DFT results

tetragonal Ti-Ta-Au compound TiTaAu (P4/nmm)
functional: HSE
enthalpy of formation: -0.28 eV/atom